compound & symmetry & case & method & remark & result \\
\hline
Al$_5$Ag$_4$(100) slab & No. 2 & t$_{film}$ = 8.1 Å & r2SCAN & - & work function 4.14 eV \\
imiterite (HgAg$_2$S$_2$) & No. 14 & (100)-oriented surface, t$_{film}$ = 11.6 Å & r2SCAN+D3(BJ)-ATM & - & ionization potential 5.76 eV \\
GaInSeTe & - & 2D sheet & r2SCAN-L & doubtful & ionization potential 5.46 eV \\
Cu$_3$Ag$_2$(10$\bar{1}$1) slab & No. 166 & t$_{film}$ = 4.7 Å & PET-OMat-S (machine-learned potential) & - & surface energy 1.10 J/m2 \\
Ir8Ni & I4/mmm & (100) surface, 8.1 Å film & LDA & - & work function 4.62 eV \\
Mo$_4$Ta$_5$(110) slab & No. 139 & t$_{film}$ = 13.6 Å & EAM (force field) & - & surface energy 2.15 J/m2 \\
AlGa$_2$CrO$_6$ & No. 146 & Sn$_{Cr}$ defect, site fraction 1/4 & r2SCAN & - & lattice constant a 4.978 Å; lattice constant c 13.46 Å; mean distance from the doped site to its 6 nearest neighbours 2.059 Å; change in volume per atom 2.748 % \\
GaZnTa$_4$C$_2$ & No. 187 & - & SevenNet-l3i5 (machine-learned potential) & - & formation energy -0.47 eV/atom \\
Al$_7$Ti$_3$(110) slab & No. 12 & t$_{film}$ = 11.2 Å & MACE-MPA-0 (machine-learned potential) & - & surface energy 1.69 J/m2 \\
Sr2CdO3 & P-3m1 & (10-10) surface, 12.3 Å film & HSE06 & - & calculated smallest direct gap 2.656 eV \\
AlAu$_8$(101) slab & No. 139 & t$_{film}$ = 10.8 Å & HSE06 & doubtful: it includes the strain energy of another functional's geometry & surface energy 0.98 J/m2 \\
NiCo$_2$TaSi$_5$ & - & film with its surfaces parallel to the (11$\bar{2}$0) planes, slab thickness of about 8 Å, surface indexed in the ordered cell & r2SCAN & - & work function 4.79 eV \\
Pd$_3$ScCa$_2$ & - & film with its surfaces parallel to the (101) planes, roughly 10 angstroms thick, using the ordered phase's crystallographic axes, outermost calcium atoms replaced by lanthanum & r2SCAN & - & density of states within about 0.2 eV of the Fermi level 0.664 states/eV per atom \\
FeMn$_2$B$_2$ & No. 127 & S$_{B}$ defect, S doping level: 12.5% & r2SCAN & - & density of states within about 0.4 eV of the Fermi level 0.448 states/eV per atom; spin polarisation near the Fermi level 21.01 %; net spin moment of the cell 29.17 μB; largest spin moment on one atom 2.779 μB \\
IrLaSb & No. 157 & Sb$_{Ir}^{0}$ defect (next to 6 La and 3 Sb), supercell size: 27 atoms & r2SCAN & - & density of states within about 0.4 eV of the Fermi level 0.438 states/eV per atom \\
C11b AlCr$_2$ & - & - & rSCAN & - & density of states within about 0.4 eV of the Fermi level 0.727 states/eV per atom \\